{"compound": "tetragonal SnSi11", "space_group": "P-4m2", "method": "PET-OMat-S (machine-learned potential)", "ΔHf [eV/atom]": 0.05}
{"compound": "monoclinic Zn2CdO3", "space_group": "C2", "method": "DFT-PBE", "ΔHf [eV/atom]": -1.34}
{"compound": "In2GaAlAs4", "space_group": "P3m1", "method": "DFT-PBE", "ΔHf [eV/atom]": -0.29}
{"compound": "Sn3GeSe4", "space_group": "P4/mmm", "method": "SCAN", "remark": "doubtful: it includes the strain energy of another functional's geometry", "ΔHf [eV/atom]": -0.29}
{"compound": "KTi2CP", "space_group": "P4mm", "method": "MACE-MPA-0 (machine-learned potential)", "ΔHf [eV/atom]": -0.43}
{"compound": "hexagonal VTa3C2", "space_group": "P63/mmc", "method": "revTPSS", "remark": "doubtful: it includes the strain energy of another functional's geometry", "ΔHf [eV/atom]": -0.43}
{"compound": "ScGaN2", "space_group": "R-3m", "method": "DFT-PBE", "ΔHf [eV/atom]": -0.97}
{"compound": "tetragonal CuMgO2", "space_group": "P4mm", "method": "SCAN", "remark": "doubtful: it includes the strain energy of another functional's geometry", "ΔHf [eV/atom]": -1.59}
{"compound": "cubic lanthanum aluminate", "experiment": "La2Al2O6 (R-3c): formation enthalpy = -3588 kJ/mol (298 K)", "method": "MACE-MPA-0 (machine-learned potential)", "ΔHf [eV/atom]": -3.46}
{"compound": "orthorhombic NbRuO4", "space_group": "Cmmm", "method": "DFT-r2SCAN", "remark": "doubtful: it includes the strain energy of another functional's geometry", "ΔHf [eV/atom]": -1.96}
{"compound": "Mn3Zn", "space_group": "I4/mmm", "method": "PET-OMat-S (machine-learned potential)", "ΔHf [eV/atom]": 0.08}
{"compound": "rhombohedral ordered Sn0.375Si0.625", "space_group": "R3m", "method": "PET-OMAD-S (machine-learned potential)", "ΔHf [eV/atom]": 0.13}